Computed values

tau-AlMn [P4/mmm, #123], temperature: 300 K; DFT (r2SCAN) (remark: metallic, and in good metals electrons carry most of the heat; the lattice part leaves out scattering by electrons, so may be too high); electronic thermal conductivity at 300 K from the Wiedemann–Franz law (PBEsol) 52 W/m-K; lattice component of thermal conductivity (κl) 28 W/m-K; κL (isotopically pure) 28 W/m-K; lattice thermal conductivity at a crystallite size of 100 nm 20 W/m-K; lattice thermal diffusivity 10 mm²/s; volumetric specific heat at constant volume 2.65 MJ/(m³ K); heat-capacity-weighted anharmonic linewidth (% of frequency) 0.60
α-Ta5Si3 [I4/mcm], at 300 K; DFT (r2SCAN) (remark: metallic, and in good metals electrons carry most of the heat; the lattice part leaves out scattering by electrons, so may be too high); Wiedemann–Franz electronic thermal conductivity at 300 K 9.9 W/m-K; lattice component of thermal conductivity (κl) 34 W/m-K; κL (isotopically pure) 35 W/m-K; lattice thermal conductivity at a crystallite size of 100 nm 13 W/m-K; lattice thermal diffusivity 15 mm²/s; volumetric specific heat at constant volume 2.32 MJ/(m³ K); heat-capacity-weighted anharmonic linewidth (% of frequency) 0.21 [observed: thermal conductivity = 9.965 W/(m K) (293 K)]
Nb3Si2 [P4/mbm], at 300 K; DFT (r2SCAN) (remark: metallic, and in good metals electrons carry most of the heat; the lattice part leaves out scattering by electrons, so may be too high); Wiedemann–Franz electronic thermal conductivity at 300 K 16 W/m-K; lattice component of thermal conductivity (κl) 20 W/m-K; κL (isotopically pure) 21 W/m-K; lattice thermal conductivity at a crystallite size of 100 nm 11 W/m-K; lattice thermal diffusivity 9.0 mm²/s; volumetric specific heat at constant volume 2.28 MJ/(m³ K); heat-capacity-weighted anharmonic linewidth (% of frequency) 0.41
L12 AgCu3, temperature: 300 K; DFT (r2SCAN) (remark: metallic, and in good metals electrons carry most of the heat; the lattice part leaves out scattering by electrons, so may be too high); Wiedemann–Franz electronic thermal conductivity at 300 K 290 W/m-K; lattice component of thermal conductivity (κl) 3.9 W/m-K; κL (isotopically pure) 3.9 W/m-K; lattice thermal conductivity at a crystallite size of 100 nm 3.2 W/m-K; lattice thermal diffusivity 1.3 mm²/s; volumetric specific heat at constant volume 3.06 MJ/(m³ K); heat-capacity-weighted anharmonic linewidth (% of frequency) 3.4
zirconium telluride Zr5Te4 [I4/m, #87], temperature: 300 K; DFT (r2SCAN) (remark: metallic, and in good metals electrons carry most of the heat; the lattice part leaves out scattering by electrons, so may be too high); Wiedemann–Franz electronic thermal conductivity at 300 K 8.9 W/m-K; lattice component of thermal conductivity (κl) 5.0 W/m-K; κL (isotopically pure) 5.1 W/m-K; lattice thermal conductivity at a crystallite size of 100 nm 3.1 W/m-K; lattice thermal diffusivity 3.2 mm²/s; volumetric specific heat at constant volume 1.56 MJ/(m³ K); heat-capacity-weighted anharmonic linewidth (% of frequency) 0.67
Sc-Co-Al compound ScCoAl5 [P4/mmm, #123], temperature: 300 K; DFT (r2SCAN) (remark: metallic, and in good metals electrons carry most of the heat; the lattice part leaves out scattering by electrons, so may be too high); Wiedemann–Franz electronic thermal conductivity at 300 K 68 W/m-K; lattice thermal conductivity along the a axis 14 W/m-K; κL,b 14 W/m-K; lattice thermal conductivity along the c axis 11 W/m-K
D022 Pd3Ta, temperature: 300 K; DFT (r2SCAN) (remark: metallic, and in good metals electrons carry most of the heat; the lattice part leaves out scattering by electrons, so may be too high); Wiedemann–Franz electronic thermal conductivity at 300 K 74 W/m-K; lattice component of thermal conductivity (κl) 11 W/m-K; κL (isotopically pure) 11 W/m-K; lattice thermal conductivity at a crystallite size of 100 nm 8.3 W/m-K; lattice thermal diffusivity 4.1 mm²/s; volumetric specific heat at constant volume 2.61 MJ/(m³ K); heat-capacity-weighted anharmonic linewidth (% of frequency) 0.78
palladium boride Pd3B [Pnma, #62], temperature: 300 K; DFT (r2SCAN) (remark: metallic, and in good metals electrons carry most of the heat; the lattice part leaves out scattering by electrons, so may be too high); Wiedemann–Franz electronic thermal conductivity at 300 K 50 W/m-K; lattice component of thermal conductivity (κl) 3.4 W/m-K; κL (isotopically pure) 3.4 W/m-K; lattice thermal conductivity at a crystallite size of 100 nm 2.8 W/m-K; lattice thermal diffusivity 1.1 mm²/s; volumetric specific heat at constant volume 2.94 MJ/(m³ K); heat-capacity-weighted anharmonic linewidth (% of frequency) 3.9
mitrofanovite Pt3Te4 [R-3m], at 300 K; r2SCAN+rVV10 (remark: metallic, and in good metals electrons carry most of the heat; the lattice part leaves out scattering by electrons, so may be too high); Wiedemann–Franz estimate of the electron thermal conductivity in r2SCAN at 300 K 39 W/m-K; lattice thermal conductivity along the a axis 14 W/m-K; κL,b 14 W/m-K; lattice thermal conductivity along the c axis 1.8 W/m-K
alpha′-InAg3 [Pm-3m, #221], temperature: 300 K; DFT (r2SCAN) (remark: metallic, and in good metals electrons carry most of the heat; the lattice part leaves out scattering by electrons, so may be too high); Wiedemann–Franz electronic thermal conductivity at 300 K 130 W/m-K; lattice component of thermal conductivity (κl) 1.9 W/m-K; κL (isotopically pure) 1.9 W/m-K; lattice thermal conductivity at a crystallite size of 100 nm 1.7 W/m-K; lattice thermal diffusivity 0.86 mm²/s; volumetric specific heat at constant volume 2.22 MJ/(m³ K); heat-capacity-weighted anharmonic linewidth (% of frequency) 6.0
beta-MoB2, temperature: 300 K; DFT (r2SCAN) (remark: metallic, and in good metals electrons carry most of the heat; the lattice part leaves out scattering by electrons, so may be too high); Wiedemann–Franz electronic thermal conductivity at 300 K 74 W/m-K; lattice component of thermal conductivity (κl) 75 W/m-K; κL (isotopically pure) 110 W/m-K; lattice thermal conductivity at a crystallite size of 100 nm 24 W/m-K; lattice thermal diffusivity 26 mm²/s; volumetric specific heat at constant volume 2.89 MJ/(m³ K); heat-capacity-weighted anharmonic linewidth (% of frequency) 0.28
C49 HfSi2 [Cmcm, #63], temperature: 300 K; DFT (r2SCAN) (remark: metallic, and in good metals electrons carry most of the heat; the lattice part leaves out scattering by electrons, so may be too high); Wiedemann–Franz electronic thermal conductivity at 300 K 44 W/m-K; lattice thermal conductivity along the a axis 23 W/m-K; κL,b 12 W/m-K; lattice thermal conductivity along the c axis 28 W/m-K [observed: thermal conductivity = 18 W/(m K) (298 K)]
Ni3Sn4 [C2/m], at 300 K; DFT (r2SCAN) (remark: metallic, and in good metals electrons carry most of the heat; the lattice part leaves out scattering by electrons, so may be too high); Wiedemann–Franz electronic thermal conductivity at 300 K 56 W/m-K; lattice thermal conductivity along the a axis 3.7 W/m-K; κL,b 4.2 W/m-K; lattice thermal conductivity along the c axis 4.1 W/m-K [observed: thermal conductivity = 0.196 W/(cm K), or 19.6 W/(m K) (monoclinic), thermal conductivity = 19.6 W/(m K) (293 K)]
zirconium germanide Zr5Ge3 [P6_3/mcm, #193], temperature: 300 K; DFT (r2SCAN) (remark: metallic, and in good metals electrons carry most of the heat; the lattice part leaves out scattering by electrons, so may be too high); Wiedemann–Franz electronic thermal conductivity at 300 K 17 W/m-K; lattice component of thermal conductivity (κl) 12 W/m-K; κL (isotopically pure) 13 W/m-K; lattice thermal conductivity at a crystallite size of 100 nm 7.5 W/m-K; lattice thermal diffusivity 6.1 mm²/s; volumetric specific heat at constant volume 1.96 MJ/(m³ K); heat-capacity-weighted anharmonic linewidth (% of frequency) 0.30
ZrB12 [Fm-3m], at 300 K; DFT (r2SCAN) (remark: metallic, and in good metals electrons carry most of the heat; the lattice part leaves out scattering by electrons, so may be too high); Wiedemann–Franz electronic thermal conductivity at 300 K 36 W/m-K; lattice component of thermal conductivity (κl) 12 W/m-K; κL (isotopically pure) 13 W/m-K; lattice thermal conductivity at a crystallite size of 100 nm 9.5 W/m-K; lattice thermal diffusivity 4.5 mm²/s; volumetric specific heat at constant volume 2.72 MJ/(m³ K); heat-capacity-weighted anharmonic linewidth (% of frequency) 2.3
W-Rh compound WRh3 [P6_3/mmc, #194], temperature: 300 K; DFT (r2SCAN) (remark: metallic, and in good metals electrons carry most of the heat; the lattice part leaves out scattering by electrons, so may be too high); Wiedemann–Franz electronic thermal conductivity at 300 K 34 W/m-K; lattice thermal conductivity along the a axis 12 W/m-K; κL,b 12 W/m-K; lattice thermal conductivity along the c axis 20 W/m-K
D022 Al3Ta [I4/mmm, #139], temperature: 300 K; DFT (r2SCAN) (remark: metallic, and in good metals electrons carry most of the heat; the lattice part leaves out scattering by electrons, so may be too high); Wiedemann–Franz electronic thermal conductivity at 300 K 30 W/m-K; lattice component of thermal conductivity (κl) 24 W/m-K; κL (isotopically pure) 24 W/m-K; lattice thermal conductivity at a crystallite size of 100 nm 15 W/m-K; lattice thermal diffusivity 10 mm²/s; volumetric specific heat at constant volume 2.32 MJ/(m³ K); heat-capacity-weighted anharmonic linewidth (% of frequency) 0.70 [observed: thermal conductivity = 11.4 W/(m K)]
palladium sulfide Pd4S [P-42_1c, #114], temperature: 300 K; DFT (r2SCAN) (remark: metallic, and in good metals electrons carry most of the heat; the lattice part leaves out scattering by electrons, so may be too high); Wiedemann–Franz electronic thermal conductivity at 300 K 13 W/m-K; lattice thermal conductivity along the a axis 1.5 W/m-K; κL,b 1.5 W/m-K; lattice thermal conductivity along the c axis 1.6 W/m-K